Pb5Sn2S5Se2 (R3m, no. 160), +3% isotropic strain within the (10-10) plane | PET-OMAD-S (machine-learned potential) | energy relative to the unstrained cell 9.478 meV/atom | mean in-plane stress, positive in tension 1.911 GPa
CdHgZnTe3 (P3m1, no. 156), (0001)-plane biaxial strain: -3.6%, cell clamped out of plane | DFT (PBEsol) | energy relative to the unstrained cell 28.36 meV/atom | mean in-plane stress, positive in tension -4.232 GPa
K4ZnBiAs (R3m, no. 160), +0.5% isotropic strain within the (10-10) plane | PET-OMAD-S (machine-learned potential) | energy relative to the unstrained cell 0.153 meV/atom | mean in-plane stress, positive in tension 0.133 GPa
Zr4Ge3Sn (P3m1, no. 156), -1.2% isotropic strain within the (0001) plane | PET-OMat-S (machine-learned potential) | energy relative to the unstrained cell 2.005 meV/atom | mean in-plane stress, positive in tension -1.170 GPa
GeSiO4 (C2221), +2% biaxial strain in the (001) plane | MACE-MPA-0 (machine-learned potential) | energy relative to the unstrained cell 2.235 meV/atom | mean in-plane stress, positive in tension 1.153 GPa
Cs2PdF6 (Fm-3m), -1% uniaxial strain along [111] | PET-OMAD-S (machine-learned potential) | energy relative to the unstrained cell 0.108 meV/atom | uniaxial stress, positive in tension -0.176 GPa
NbP (I41md, no. 109), -2% isotropic strain within the (001) plane | DFT (r2SCAN) | energy relative to the unstrained cell 15.51 meV/atom | mean in-plane stress, positive in tension -7.783 GPa
naumannite (Ag2Se), -1.5% isotropic strain within the (001) plane | PET-MAD-S 1.6 (machine-learned potential) | energy relative to the unstrained cell 1.402 meV/atom | mean in-plane stress, positive in tension -0.677 GPa
D0a TaNi3, uniaxial strain ∥ [010]: -3.6% | EAM (force field) | energy relative to the unstrained cell 15.81 meV/atom | uniaxial stress, positive in tension -12.29 GPa
alpha-Sn2P2O7 (P21/c), -1% biaxial strain in the (001) plane | DFT-LDA | energy relative to the unstrained cell 0.890 meV/atom | mean in-plane stress, positive in tension -1.018 GPa
hcp Mg, -2% isotropic strain within the (0001) plane | DFT (PBE) (remark: doubtful) | energy relative to the unstrained cell 5.002 meV/atom
Mo2N (R-3m), +0.75% uniaxial strain along [0001] | MACE-MPA-0 (machine-learned potential) | energy relative to the unstrained cell 0.549 meV/atom | uniaxial stress, positive in tension 1.984 GPa
MgZnSn4O10 (Amm2, no. 38), -1% isotropic strain within the (001) plane | DFT (PBEsol) | energy relative to the unstrained cell 2.348 meV/atom | mean in-plane stress, positive in tension -2.623 GPa
ZrSnSe4, sheet, +1.5% biaxial strain in its plane | revPBE | energy relative to the unstrained cell 3.984 meV/atom | mean in-plane stress, positive in tension 0.953 N/m
CdHgS2 (P-4m2, no. 115), uniaxial strain ∥ [110]: +1% | Stillinger-Weber (force field) | energy relative to the unstrained cell 0.531 meV/atom | uniaxial stress, positive in tension 0.685 GPa
Ge5Si9 (R3m, no. 160), -1% isotropic strain within the (10-10) plane | DFT (PBEsol) | energy relative to the unstrained cell 2.576 meV/atom | mean in-plane stress, positive in tension -1.962 GPa
Ga4As3Sb (Cm, no. 8), +1% isotropic strain within the (001) plane | DFT (PBEsol) | energy relative to the unstrained cell 1.624 meV/atom | mean in-plane stress, positive in tension 1.129 GPa
Mg5ZnO6 (C2/m), +2% biaxial strain in the (001) plane | rigid-ion Morse (force field) | energy relative to the unstrained cell 7.875 meV/atom | mean in-plane stress, positive in tension 6.478 GPa
TiNbMo2 (Imm2, no. 44), uniaxial strain ∥ [100]: -1.6% | PET-OMat-S (machine-learned potential) | energy relative to the unstrained cell 2.954 meV/atom | uniaxial stress, positive in tension -3.599 GPa
Ru5GeSi4 (R-3m, no. 166), sheared by +2.4% between the [1-100] and [11-20] axes | SevenNet-l3i5 (machine-learned potential) | energy relative to the unstrained cell 1.324 meV/atom | shear stress 1.363 GPa
In5GaN6 (P3m1), -0.5% uniaxial strain along [0001] | GFN1-xTB (tight binding) | energy relative to the unstrained cell 0.145 meV/atom | uniaxial stress, positive in tension -0.558 GPa
In4AlN5 (C2/m, no. 12), +1% isotropic strain within the (001) plane | MACE-MPA-0+D3(BJ) (machine-learned potential) | energy relative to the unstrained cell 2.621 meV/atom | mean in-plane stress, positive in tension 3.484 GPa
ZB GaAs, -1.2% isotropic strain within the (110) plane | DFT-LDA | energy relative to the unstrained cell 3.316 meV/atom | mean in-plane stress, positive in tension -1.973 GPa
Ga2AlAs3 (Imm2), -0.75% biaxial strain in the (001) plane | PET-OMAD-S (machine-learned potential) | energy relative to the unstrained cell 0.788 meV/atom | mean in-plane stress, positive in tension -0.744 GPa